Compound  Case  Method  Remark  Result
Si at the Rh/TiN coincidence phase boundary with (111) planes facing each other and Ti-terminated TiN  substituting for Rh 1.2 Å from the interface plane, one solute atom per 1.00 nm², matched at 16:13 surface cells, rotated by 13.9°, TiN strained by -0.4% and -0.4%  r2SCAN meta-GGA  not checked against measurements; an idealized interface, with no sites tried inside the TiN  segregation energy relative to a substitutional site in bulk Rh (negative = favorable segregation) 0.19 eV
Mn-doped Σ9 (114)[1-10] symmetric tilt grain boundary of fcc Rh  replacing rhodium 0.7 Å from the grain-boundary plane, one solute atom for every 1.23 nm²  r2SCAN meta-GGA  this method missed its lab check  segregation energy relative to a substitutional site in bulk Rh (negative = favorable segregation) -0.08 eV
Cu at the Rh(111)/α-quartz SiO2(0001) coincidence interface with O-terminated SiO2  solute replacing the most compressed Rh atom, one per 0.81 nm², 13:4 surface-cell coincidence, 13.9° rotation, strain on SiO2 -1.5% and -1.5%  r2SCAN meta-GGA  not checked against measurements; an idealized interface, with no sites tried inside the SiO2  segregation energy relative to a substitutional site in bulk Rh (negative = favorable segregation) -0.24 eV
Ti at the coincidence interface of Rh(111) with Ta-terminated WC-type TaN(0001)  substituting on the most open Rh site, one solute atom per 1.00 nm², matched at 16:13 surface cells, rotated by 13.9°, TaN strained by 1.5% and 1.5%  r2SCAN meta-GGA  not checked against measurements; an idealized interface, with no sites tried inside the TaN  segregation energy relative to a substitutional site in bulk Rh (negative = favorable segregation) 1.20 eV
titanium at the coincidence-lattice interface of rhodium (111) with the aluminum-terminated (0001) face of α-phase Al2O3  1 solute per 0.75 nm², 3:1 surface unit cell match, twist angle 30°, Al2O3 strain -2.2% and -2.2%  DFT (PBEsol)  not checked against measurements; an idealized interface, with no sites tried inside the Al2O3; the cell's two interfaces act on each other across the thin layer  impurity segregation energy from substitutional solution in bulk rhodium, energetically most favourable site (negative if bound) -0.39 eV
Mo at the coincidence interface of Rh(111) with β-Si3N4(0001)  substituting for Rh 0.9 Å from the interface plane, one solute atom per 1.56 nm², matched at 25:3 surface cells, rotated by 30°, Si3N4 strained by 2% and 2%  r2SCAN meta-GGA  not checked against measurements; an idealized interface, with no sites tried inside the Si3N4  segregation energy relative to a substitutional site in bulk Rh (negative = favorable segregation) -0.16 eV
S at the coincidence interface of Rh(111) with N-terminated wurtzite AlN(000-1)  substituting on the most compressed Rh site, one solute atom per 0.75 nm², matched at 4:3 surface cells, rotated by 30°, AlN strained by -0.1% and -0.1%  r2SCAN meta-GGA  not checked against measurements; an idealized interface, with no sites tried inside the AlN  segregation energy relative to a substitutional site in bulk Rh (negative = favorable segregation) -1.15 eV
P at the coincidence interface of Rh(111) with Si-terminated 3C-SiC(111)  substituting on the most compressed Rh site, one solute atom per 0.75 nm², matched at 4:3 surface cells, rotated by 30°, SiC strained by 0.7% and 0.7%  r2SCAN meta-GGA  not checked against measurements; an idealized interface, with no sites tried inside the SiC  segregation energy relative to a substitutional site in bulk Rh (negative = favorable segregation) -0.17 eV